At the HSE06 level, a 2D sheet of Bi2Se3 (bilayer, 180° twist, Se on top of Bi) shows a CBM depth below vacuum of 4.92 eV.